First-principles data

Crystal	Case	Functional	Remark	Result
gaseous n-C5H12	name: pentane	ωB97M-V//ωB97X-D3(BJ)	-	C 2p contribution to the orbital from which the electron is removed in vertical ionisation 84 %; H 1s contribution to the orbital from which the electron is removed in vertical ionisation 14 %; √⟨r²⟩ of the orbital emptied upon vertical ionization 2.1 angstrom
gaseous Co(EtCp)H	name: (ethylcyclopentadienyl)hydridocobalt	ωB97M-V//ωB97X-D3(BJ)	spin-contaminated	C 2p contribution to the orbital from which the electron is removed in vertical ionisation 76 %; Co 3d contribution to the orbital from which the electron is removed in vertical ionisation 9 %; Co 4s contribution to the orbital from which the electron is removed in vertical ionisation 6 %; H 1s contribution to the orbital from which the electron is removed in vertical ionisation 6 %; √⟨r²⟩ of the orbital emptied upon vertical ionization 2.0 angstrom
gaseous Ti(iPr)(OMe)3	name: isopropyltrimethoxotitanium	ωB97M-V//ωB97X-D3(BJ)	-	C 2p contribution to the orbital from which the electron is removed in vertical ionisation 55 %; Ti 3d contribution to the orbital from which the electron is removed in vertical ionisation 20 %; H 1s contribution to the orbital from which the electron is removed in vertical ionisation 14 %; √⟨r²⟩ of the orbital emptied upon vertical ionization 1.6 angstrom
gaseous PhOMe	name: anisole	ωB97M-V//ωB97X-D3(BJ)	-	C 2p contribution to the orbital from which the electron is removed in vertical ionisation 75 %; O 2p contribution to the orbital from which the electron is removed in vertical ionisation 21 %; √⟨r²⟩ of the orbital emptied upon vertical ionization 2.0 angstrom